DFT results

Within r²SCAN, MgVPt2 (space group P4/mmm) is found to have a highest magnetic moment on any atom of 1.56 Bohr magnetons, a net magnetization of 0.00 T, a magnitude of the spin polarization at the Fermi level of 0.0 % and a lowest energy among non-FM spin configurations, referenced to FM of -81 meV per magnetic atom.
Within r2SCAN, for the best-conducting or the mean polarisation, CaCu2Sr (space group P6_3mc, no. 186) is found to have an Epl of the lowest plasmon mode (best-conducting or average polarization) of 7.98 eV.